ordered MoSe₀.₅Te₁.₅ (space group Pm), -1.5% strain applied along the [100] axis by rVV10 (remark: without LO-TO splitting) -> highest optical phonon frequency at Γ 293 cm^-1